First-principles data

When SrCaTi2O6 (I-42m) (+1.6% biaxial strain in the (001) plane, other dimensions held) is calculated with PBEsol (remark: doubtful), the hole effective mass (harmonic mean over directions) is 1.851 m0.
When rutile-type ZrO2 is calculated with LDA (remark: doubtful: it includes the strain energy of another functional's geometry), the enthalpy of formation is -3.78 eV/atom. Experiment gives ZrO2 (baddeleyite, P21/c) a formation enthalpy of -262.7 kcal/mol.